Calculated properties

Compound	System	Functional	Remark	Bond length Ru-O [Å]	Shortest bond length Ru-Ru [Å]	Longest bond length Ru-Ru [Å]	Bond length Ru-Cl (to the adsorbate) [Å]
Ru(0001), with a quarter layer of O in hcp hollows (2×2)	surface Ru atom (bonded to O and 9 Ru, and to Cl of the adsorbate; 1.1 Å below the adsorbate-free surface's top heavy atom; one of 5 alike) beside reacted Cl2 (split into 2 × Cl (on Ru)), coverage 0.99 per nm²	r2SCAN+rVV10	other products may be lower	2.02	2.59	2.83	2.47